1. grain-boundary diffusion of Co along the Σ11 (113)[1-10] symmetric tilt boundary of fcc Cu: r²SCAN (remark: this method missed its lab check) segregation energy from its most stable site in bulk Cu (negative if bound) 0.00 eV
2. Cl diffusion along the Si-terminated 3C-SiC(111)/Cu(111) coincidence interface, near-coincidence 13:9 cell, rotated through 13.9°, SiC layer under -1.4% and -1.4% in-plane strain: PBEsol (remark: the same calculation in r2SCAN missed its lab check; an idealized interface) segregation energy from its most stable site in bulk Cu (negative if bound) -1.34 eV